Calculated properties

monoclinic Co3Ag2Cu (space group #12)
functional: EAM (force field)
volume: 13.5 Å³/atom

KTaAs2 (space group I-42d), -0.8% biaxial strain in the (001) plane
functional: HSE06 hybrid DFT
volume: 34.0 Å³/atom

Rb4TeSeS4 (space group Cm)
functional: DFT (PBEsol)
volume: 30.2 Å³/atom

orthorhombic RhP (space group #62)
functional: r2SCAN+rVV10
volume: 13.8 Å³/atom

orthorhombic HgBe3STe3 (space group #38)
functional: vdW-DF2
volume: 25.4 Å³/atom

rhombohedral ordered Mg0.5Zn0.5S (space group #160), -1.5% isotropic strain within the (0001) plane
functional: DFT (PBEsol)
volume: 20.4 Å³/atom

monoclinic Li2PbGeS3Se (space group #8), +2% isotropic strain within the (010) plane
functional: PET-MAD-S 1.6 (machine-learned potential)
volume: 22.4 Å³/atom

cubic AuInPd (space group #216)
functional: DFT (PBEsol)
volume: 20.3 Å³/atom